DFT results

formula & system & functional & remark & reactive adsorption energy from the gas (negative if exothermic) [eV] \\
\hline
Hf(OMe)4 adsorbed on amorphous SiO2 with 4.1 F per nm² & coverage 0.69 per nm², reacted: split into HfC3H9O3 (on O) and CH3O (on Si), 1 Hf-O bond opened & HSE06-D3//r2SCAN+rVV10 & not checked against measurements; one small patch, and a learned potential made the glass; counts from the monomer, though the vapour can be largely dimers; the surface is metastable, as it has a lower form; other products may be lower & -1.55 \\
HexSH adsorbed on bare Co(0001) & coverage 0.68 per nm², reacted: split into C6H13S (on Co) and H (on Co), 1 S-H bond opened & r2SCAN+rVV10 & this method missed its lab check; other products may be lower & -2.91 \\
H$_2$O$_2$ adsorbed on the clean, buckled-dimer Si(100)-p(2×2) surface & coverage 0.85 per nm², reacted: split into 2 × OH (on Si), 1 O-O bond opened & HSE06-D3//r2SCAN+rVV10 & the same calculation in r2SCAN+rVV10 missed its lab check; other products may be lower & -6.77 \\
Al(NMe2)3 adsorbed on bare anatase TiO2(101) & coverage 0.86 per nm², reacted: split into AlC4H12N2 (on O and Ti) and C2H6N (on Ti), 1 Al-N bond opened & RPBE-D3//r2SCAN+rVV10 & not checked against measurements; counts from the monomer, though the vapour can be largely dimers; other products may be lower & -3.03 \\
adsorption structure of WF$_6$ on bare, non-hydroxylated β-Ga$_2$O$_3$(010) & coverage 0.73 per nm², reacted: split into WF5 (on Ga and O) and F (on Ga), 1 W-F bond opened & ωB97M-V//r2SCAN+rVV10 & not checked against measurements; the surface is metastable, as it has a lower form; other products may be lower & -3.57 \\
NO on clean C54-TiSi$_2$(001) & coverage 0.64 per nm², reacted: split into N (on Si and Ti) and O (on Si and Ti), 1 N-O bond opened & optB88-vdW & not checked against measurements; the thin slab distorts; the surface is metastable, as it has a lower form; other products may be lower & -6.69 \\
adsorption structure of WF$_6$ on bare, non-hydroxylated β-Si$_3$N$_4$(0001) & coverage 0.67 per nm², reacted: split into WF4 (on N and Si) and 2 × F (on Si), 2 W-F bonds opened & ωB97M-V//r2SCAN+rVV10 & not checked against measurements; the surface is metastable, as it has a lower form & -6.76 \\
HF on hydroxylated monoclinic ZrO$_2$($\bar{1}$11) with 4.5 bridging OH per nm² & coverage 0.75 per nm², reacted: split into F (on Zr) and H (on O), 1 F-H bond opened & r2SCAN+rVV10 & not checked against measurements; other products may be lower & -1.77 \\
AlMe2(OiPr) adsorbed on bare NiSi(010), in the setting Pnma, whose b is the shortest axis & coverage 0.44 per nm², reacted: split into AlC4H10O (on Ni and Si) and CH3 (on Si), 1 Al-C bond opened & rev-vdW-DF2 & not checked against measurements; the thin slab distorts; counts from the monomer, though the vapour can be largely dimers; the surface is metastable, as it has a lower form; other products may be lower & -3.19 \\
atomic H adsorbed on Ge(100)-(2×1), with one H on each dimer atom & coverage 0.78 per nm², reacted: H2 (with H from the surface, unbound) & r2SCAN+rVV10 & not checked against measurements; other products may be lower & -1.53 \\
Cr(CO)6 adsorbed on bare RuAl(110) & coverage 1.00 per nm², reacted: split into CrC5O5 (on Al and Ru) and CO (on Al and Ru), 2 Cr-C bonds opened and 1 Cr-O bond formed & vdW-DF2 & the same calculation in r2SCAN+rVV10 missed its lab check; other products may be lower & -1.11 \\
Se(SiMe3)2 adsorbed on bare Cu(111) & coverage 0.67 per nm², reacted: split into SeSiC3H9 (on Cu) and SiC3H9 (on Cu), 1 Se-Si bond opened & rev-vdW-DF2 & the same calculation in r2SCAN+rVV10 missed its lab check; other products may be lower & -1.49 \\
WF$_6$ on unpassivated, bare Ta(110) & coverage 0.81 per nm², reacted: split into WF4 (on Ta) and 2 × F (on Ta), 2 W-F bonds opened & r2SCAN+rVV10 & this method missed its lab check; other products may be lower & -6.19 \\
trisilylamine adsorbed on amorphous InGaZnO4 with 6.9 OH per nm² & coverage 0.86 per nm², reacted: split into Si3NH8 (on O) and H (on Ga), 1 Si-H bond opened & ωB97M-V//r2SCAN+rVV10 & not checked against measurements; one small patch, and a learned potential made the glass; the surface is metastable, as it has a lower form; other products may be lower & -2.04 \\
AlMe3 adsorbed on chlorinated α-Al2O3(0001), with 5.1 terminal Cl and 5.1 bridging OH per nm² & coverage 0.73 per nm², reacted: split into AlC2H6Cl (with Cl from the surface, on Cl) and CH3 (on Al), 1 Al-C bond opened & rev-vdW-DF2//r2SCAN+rVV10 & not checked against measurements; counts from the monomer, though the vapour can be largely dimers; other products may be lower & -0.84 \\
H2 adsorbed on bare Pt(111) & coverage 0.94 per nm², reacted: split into 2 × H (on Pt), 1 H-H bond opened & r2SCAN+rVV10 & this method missed its lab check; other products may be lower & -1.14 \\